crystal, symmetry, functional, calculated band gap [eV]
intermetallic IrNiCuAl, F-43m, HSE06, 0.00